Calculated properties

Q: What does HSE give for Ca on Al's site next to interstitial H in alpha-Al2O3 (R-3c) (in its lowest form at each charge) (remark: not checked against measurements)?
A: The relaxation volume (charge +1, Fermi level at the valence band top) is 14.4 Å³ and the relaxation volume (charge +1, Fermi level at the conduction band bottom) is 22.7 Å³.

Task: estimate the r2SCAN+rVV10 result for a 5-layer stack of H-MoTe2 in AbA BcB AbA BcB CaC stacking (stacking listed bottom to top, anions in uppercase) (remark: not checked against measurements).
Answer: mean electrostatic potential at layer 5's atoms minus layer 4's (from the bottom) -57.7 mV and electron transfer upward from layer 4 to layer 5 1.64 ×10¹² cm⁻²

Task: estimate the r²SCAN result for vacancy-assisted Hf migration in TaSi$_{2}$ (P6$_{2}$22) (on the Ta sublattice, in a pair with one Ta vacancy) (remark: not checked against measurements).
Answer: solute-vacancy binding energy (positive if they attract) 0.11 eV

Task: estimate the optB88-vdW//rev-vdW-DF2 result for CH$_{3}$CHCHC(a) → CH$_{2}$CHCHC(a) + H(a) on the Al-terminated (10$\bar{1}$1) face of Ni$_{2}$Al$_{3}$ (remark: not checked against measurements).
Answer: reaction energy (each species adsorbed separately) -0.40 eV

Task: estimate the ωB97X-D3(BJ) result for the gas-phase ligand exchange MoHCp(CO)3 + Zn(C2H5)2 → Mo(C2H5)Cp(CO)3 + ZnH(C2H5).
Answer: reaction entropy at 298 K and 1 bar -23.5 J/(mol K) and zero-point contribution to the reaction enthalpy 1.3 kJ/mol

Q: What does HSE06 ΔSCF on r2SCAN+rVV10 geometries give for a C atom (in C6H17HfN2O; bonded to 2 H, N and C; one of 2 alike) of the adsorbed product of the step O-Hf(NEtMe)3* + H2O → O-Hf(NEtMe)2(OH)* + HNEtMe (earlier: Hf(NEtMe)4 binds at O-H and loses NEtMe as HNEtMe) on amorphous Ta2O5 with 4.7 OH per nm² (coverage 0.79 per nm²) (remark: its lab check passed, but had no case like this; one small patch, and a learned potential made the glass; the surface is metastable, as it has a lower form; the product may have lower forms)?
A: The core-level C 1s binding energy (from the vacuum level of the adsorbate-free surface, calibrated to one measured line) is 290.05 eV.

Q: What does PBEsol on rescaled r2SCAN geometries give for interstitial S ($\mathrm{S_{i}}$) diffusion in IrSi (Pnma) (along the migration path, S displaces a host Si atom and occupies its site) (remark: not checked against measurements)?
A: The migration barrier for diffusion in three dimensions (without zero-point energy) is 1.68 eV and the migration barrier for diffusion in three dimensions (with zero-point energy from r2SCAN) is 1.64 eV.

Q: What does harmonic transition-state theory on optB88-vdW//rev-vdW-DF2 give for the reaction Rh(acac)(CO)2* + O* → Rh(CH3C(O)CHC(CH2)O)(CO)2* + OH* on Rh(211) precovered with 7.9 O per nm² (1.78 nm² cell, acac: acetylacetonate) (remark: the same calculation in rev-vdW-DF2 missed its lab check on clean surfaces' barriers; the surface itself rearranges; the layer rearranges into a higher form than its reference, and a lower one may exist; the barrier may be too high, as the path starts above the reactants' lowest state; may be too fast, as any rise to the separated fragments isn't counted)?
A: The log10 of the forward rate constant in s⁻¹ (200 °C, per site at unit coverages) is -5.2, the log10 of the forward rate constant in s⁻¹ (300 °C, per site at unit coverages) is -2.3 and the log10 of the forward rate constant in s⁻¹ (400 °C, per site at unit coverages) is -0.1.

Q: What does r2SCAN with a full core hole give for an O atom (neighbours Ga at 2.00 Å (which has 5 O), In at 2.09 Å (5 O), In at 2.16 Å (6 O), In at 2.44 Å (7 O)) in amorphous In-Ga oxide (In:Ga = 2:1) (defect-free, quenched sample 2, 1 eV broadening, energy scale calibrated to ZnO's measured peak) (remark: such values missed their lab check; a learned potential made the glass)?
A: The onset of the O K-edge absorption (where the cross-section reaches 0.25 Mb) is 531.63 eV, the centroid of the O K-edge absorption (over 528 to 548 eV) is 538.63 eV, the peak energy of the O K-edge absorption (1st of 3 peaks) is 533.8 eV, the peak energy of the O K-edge absorption (2nd of 3 peaks) is 539.7 eV and the peak energy of the O K-edge absorption (3rd of 3 peaks) is 545.4 eV.

Q: What does HSE give for Ga on Ge's site next to a vacancy of Ge in diamond-cubic Ge (Fd-3m) (at the measured lattice, charge 0, spin 1/2, about Cs symmetry, nucleus: Ge with 4 Ge at 2.45 to 2.48 Å, 2.48 Å from the atom with the most spin, mean of 2 alike) (remark: sensitive to the k-mesh; rough, as it's sensitive to the k-mesh; the isotropic part lacks core polarization)?
A: The principal ⁷³Ge hyperfine value (smallest in size) is -5.65 MHz, the principal ⁷³Ge hyperfine value (middle in size) is -6.51 MHz and the principal ⁷³Ge hyperfine value (largest in size) is -13.5 MHz.

Q: What does HSE06 (partly with r2SCAN force constants) + T-matrix and Boltzmann transport give for a W-for-Si substitution ($\mathrm{W_{Si}}$) in 3C-SiC (F$\bar{4}$3m) (charge-neutral, N↑ − N↓ = 2) (remark: the same calculation in r2SCAN missed its lab check; leaves out scattering by the defect's spin or reorientation; from a small supercell, whose images affect the defect strongly)?
A: The threshold defect concentration (lowering the lattice thermal conductivity at 300 K by 10%) is 2.3e+18 cm⁻³ and the threshold defect concentration (lowering the lattice thermal conductivity at 300 K by 50%) is 4.1e+19 cm⁻³.

Q: What does RPBE give for Mg diffusion along the Σ5 (001) twist grain boundary in fcc Cu (remark: the same calculation in r2SCAN missed its lab check)?
A: The segregation energy from its most stable site in bulk Cu (negative if bound) is -0.41 eV.

Task: estimate the RPBE//rev-vdW-DF2 result for Zn(C$_{2}$H$_{5}$)$_{2}$ on Cl-precovered Ir(111) (6.8 Cl/nm²) (slab area 1.03 × 10⁻¹⁴ cm² per cell) (remark: the same calculation in rev-vdW-DF2 missed its lab check on clean surfaces; an adsorbed state may be short-lived; it may split as it lands).
Answer: adsorption energy (negative if bound) 0.42 eV and change in adsorption energy from the clean surface (positive if weaker) 0.46 eV

Q: What does B2GP-PLYP-D3(BJ)//ωB97X-D3(BJ) give for the Cl⁺ + CoCl(thf) + 2 e⁻ channel of gas-phase electron-impact ionization of CoCl$_{2}$(thf) (thf: tetrahydrofuran) (remark: not checked against measurements; spin-contaminated)?
A: The thermochemical threshold energy at 0 K is 16.57 eV.

Task: estimate the r2SCAN-D4/SMD//B3LYP-D4 with no outer waters result for the aqueous conversion of [Ru(C6H4O2)3]³⁻ (octahedral, doublet, ligand bound by 6 phenolic O) to [Ru(C6H4O2)2(C6H5O2)(OH)]³⁻ (octahedral, doublet, ligand bound by 5 phenolic O, protonated at phenolic O) (balanced by liquid water; ligand, in any protonation state: catecholate) (remark: not checked against measurements).
Answer: standard Gibbs energy change at 25 °C 15.9 kJ/mol

Q: What does PBEsol at r2SCAN's lattice give for S on a lattice site adjacent to a H interstitial defect ($\mathrm{S_{C}}$–$\mathrm{H_{i}}$) in cubic diamond (C) (charge 0, Cs symmetry, local vibrational mode: the 2nd highest of 3, a bend or wag of H across its bond to S)?
A: The harmonic wavenumber is 1956 cm-1.

Q: What does ωB97M-V/SMD//B3LYP-D4 give for the aqueous cleavage of the Si-O bond of Si(OH)3-OB(OH)2 (a cluster model of borosilicate glass) by F⁻ with NH4⁺ (3 additional explicit water molecules, 1 M preassociated etchant, associative pathway) (remark: this method missed its lab check)?
A: The gas-phase electronic part of the Gibbs energy barrier at 25 °C is -14.5 kJ/mol, the continuum solvation part of the Gibbs energy barrier at 25 °C is -13.9 kJ/mol, the zero-point part of the Gibbs energy barrier at 25 °C is 16.7 kJ/mol, the thermal enthalpy part of the Gibbs energy barrier at 25 °C is -4.7 kJ/mol and the entropic (-TΔS) part of the Gibbs energy barrier at 25 °C is 64.9 kJ/mol.

Task: estimate the harmonic transition-state theory on RPBE//rev-vdW-DF2 result for the reaction Ni(CO)4* → Ni(CO)3* + CO* on Ni-terminated δ-Ni2Si(100) (axes b < a < c) precovered with 5.7 CH3 per nm² (slab area 1.05 × 10⁻¹⁴ cm² per cell) (remark: the layer rearranges into a higher form than its reference, and a lower one may exist; the saddle is mainly another motion than the bond's breaking; may be too fast, as any rise to the separated fragments isn't counted).
Answer: log10 of the reaction probability per collision from the gas (300 °C, if the layer doesn't block it) -12.2

Task: estimate the r²SCAN result for α-Ga$_{2}$O$_{3}$ (R-3c) with Mo/(Mo+Ga) = 3.12% (1.3×10²¹ cm⁻³) (without spin-orbit coupling, periodic arrangement of neutral dopant atoms, undoped bulk r2SCAN cell dimensions) (remark: not checked against measurements; other states lie between the host-like edges).
Answer: theoretical change in the band gap on doping (between the host-like band edges) 0.133 eV

Q: What does rev-vdW-DF2 give for an ordered monolayer of the carboxylic acid C3H6O2 (R-COOH → RCOO* + H*, R = ethyl, H* on a surface anion) on bare AlN(10-10) (4.32 molecules per nm², 2 per cell) (remark: this kind of calculation missed its lab check)?
A: The monolayer thickness (from the uncoated surface's top atom to the molecules', not counting H) is 4.3 Å.

Task: estimate the r²SCAN result for Pca2₁ HfO$_{2}$ with Sr on 3.12% and Mo on 3.12% of the cation sites (no applied stress, random alloy modelled by one Hf$_{30}$SrMoO$_{64}$ SQS, single-domain, axis convention: 1 the longest axis, 3 parallel to P on the fluorite-referenced branch) (remark: not checked against measurements).
Answer: elastic constant C44 90 GPa, elastic constant C55 81 GPa and elastic constant C66 124 GPa

Task: estimate the HSE06 on r2SCAN+rVV10 geometries result for antipolar o-ZrO$_{2}$ (Pbca) with 6.25% of cation sites occupied by Ca and 12.5% by Ta (relaxed lattice parameters and positions (zero stress), one Zr$_{26}$Ta$_{4}$Ca$_{2}$O$_{64}$ SQS, no configurational averaging) (remark: not checked against measurements).
Answer: highest filled level relative to the polar Pca21 phase's (aligned at the anions) 0.21 eV and lowest empty level relative to the polar Pca21 phase's (aligned at the anions) -0.18 eV

Task: estimate the r²SCAN result for a freestanding 3.02 nm thick membrane with (0001) surface orientation, made of MoP (P$\bar{6}$m2) (thickness 19 atomic layers, two Mo-terminated surfaces, plus an ordered top-side H adlayer, areal density 5.5 at./nm²) (remark: this method missed its lab check on elements' work functions).
Answer: work function (mean of the top and bottom faces) 4.13 eV

Q: What does r2SCAN ΔSCF on HSE06 geometries give for an added Al atom (bonded to 5 O at 1.77 to 2.06 Å; 2.1 Å into the amorphous HfO2 from the interface) at an O vacancy with 2 Al in place of 2 Hf beside it (charge 0; 1.1 Å into the amorphous HfO2 from the interface) in a stack of amorphous HfO$_{2}$ on an amorphous In$_{3}$GaZn$_{2}$O$_{8}$ substrate (remark: atoms' shifts narrowly missed their lab check; one small model of the interface; includes a wider rearrangement of the stack; atoms move off their sites)?
A: The core-level Al 2p binding energy (on a scale that puts the mean O 1s line of the amorphous HfO2 at 531 eV, calibrated to one measured line of each element) is 74.47 eV.